Calculated properties

interstitial F at the (112)[1-10] symmetric tilt grain boundary in C11b MoSi2 (one solute atom per 0.82 nm²) was studied in GGA-PBEsol (remark: not checked against measurements), where its change in ideal work of separation per segregant atom, Rice-Wang thermodynamic model, segregant at its most favourable site on either fracture surface (negative if embrittling) equals -2.88 eV.
Within ωB97X-D3(BJ), the gas-phase reaction Hf(CH3O)(MeCp)2(CH3) + cyclo[NHSiH2NHSiH2] → Hf(NHSiH2NHSiH2OCH3)(MeCp)2(CH3) (second reactant: a molecular model of a silazane ring of two Si; surface modeled: silicon nitride) (remark: a structure keeps a stray imaginary mode) is found to have a ΔS of reaction at 1 bar and 298 K of -196.4 J/(mol K) and a ΔZPVE from reactants to products of 10.6 kJ/mol.
Within r2SCAN meta-GGA, an additional N atom in a-WSi2 (single-cell value, site of lowest energy, neighbors Si (1.72 Å), Si (1.74 Å), Si (1.76 Å)) (remark: a learned potential made the glass) is found to have a Bader charge on N of -2.30 e, an approximate V̄_N per atom of 7.4 Å³ and a largest displacement of any host atom (here Si) of 0.39 Å.
Within ωB97M-V//ωB97X-D3(BJ), the gas-phase dissociative electron attachment e⁻ + SnH2(PMe3) → SnH(PMe3) + H⁻ (remark: not checked against measurements) is found to have a thermodynamic energy threshold E_thr at 0 K of 1.95 eV.
Within scalar-relativistic r2SCAN, an isolated pair of neutral H and Ni atoms (lowest electronic state found, spin-unrestricted) is found to have an expectation value of S² at a separation of 0.05 Å of 0.75, an expectation value of S² at a separation of 0.07 Å of 0.75, an expectation value of S² at a separation of 0.1 Å of 0.75, an expectation value of S² at a separation of 0.125 Å of 0.75, an expectation value of S² at a separation of 0.15 Å of 0.75 and an expectation value of S² at a separation of 0.2 Å of 0.75.
the reaction AlH2(Cp)* → AlH2* + (Cp)* on Al/Ir-terminated IrAl(110) was studied in r2SCAN+rVV10//rev-vdW-DF2 (remark: the same calculation in rev-vdW-DF2 missed its lab check; the barrier may be far too high, as the path may not begin at the reactant's lowest pose), where its TS energy vs. gas-phase reactant equals -2.83 eV.
Within GGA-PBEsol, anti-site disordering in NiSi (nickel monosilicide) (Pnma) (long-range order parameter S = 0.90, with 1 fully ordered and 0 fully disordered) is found to have an RMS atomic displacement from lattice sites of 0.16 Å and a largest principal strain against the perfect crystal at equal volume (in any cell, uncertain by up to 2 points) of 1.7 %.
Within transition-state theory on r2SCAN+rVV10, the reaction Ru(EtCp)2 → C14H17Ru* + H* (by C-H scission; Ru(EtCp)2 = bis(ethylcyclopentadienyl)ruthenium) at a full inhibitor layer of butanethiol (bound by BuSH + OH* → C4H9S* + H2O; 5.7 per nm²) on wurtzite CoO(0001) with 5.7 bridging OH per nm² (a model of native cobalt oxide) (at a gas pressure of 10 Pa, in a 1.40 nm² simulation cell) (remark: not checked against measurements; from a constrained structure, not a true saddle; with estimated vibrations) is found to have an Arrhenius activation energy of the surface reaction starting from the adsorbed state at 250 °C of 6.37 eV, a base-10 logarithm of the Arrhenius A factor for reaction from the adsorbed precursor state in s⁻¹ at 250 °C of 13.2, a log10 of the rate constant from the adsorbed state in s⁻¹ at 250 °C of -48.2 and a decadic logarithm of the reaction probability per incident molecule at 250 °C of -62.6.